4H-SiC, Al(C) center, 4H polytype, hexagonal (h) C site, charge +3, 2 unpaired electrons, Al relaxed off the site, like an interstitial beside a vacancy, no free-carrier scattering, 1e20 defects/cm³, averaged over directions | HSE06 (partly with r²SCAN force constants) + T-matrix and Boltzmann transport (remark: the same calculation in r2SCAN missed its lab check on dopants that give free carriers; leaves out scattering by the defect's spin or reorientation; from a small supercell, whose images affect the defect strongly) | lattice thermal conductivity at 300 K (with only the defect's mass change): 408 W/(m K)